Computed values

formula, space group, system, functional, formation energy [eV/atom]
BaCo0.75Ni0.25O3, "P63/mmc, #194", random solid solution, r²SCAN+U, -1.94
orthorhombic La4C2Br5, "Immm, #71", -, r²SCAN+rVV10, -1.70
TaNbC, P-3m1, random alloy, r²SCAN, -0.64
rhombohedral BaAl2Sb2O7, "R32, #155", -, r²SCAN, -2.55